Simulation summary

A Br_O center (site 2 of 4) in silicon dioxide (Cc, no. 9) (sublattice concentration 1/24) was studied in PBEsol+D3(BJ), where its M_tot per cell equals 1 μ_B and its largest local spin magnetic moment μ_spin equals 0.492 μ_B.

the vanadium nickel silicide VNi₂Si₃ (P-4m2, no. 115) was studied in r2SCAN, where its a-axis lattice constant equals 3.784 Å and its unit-cell parameter c equals 5.534 Å.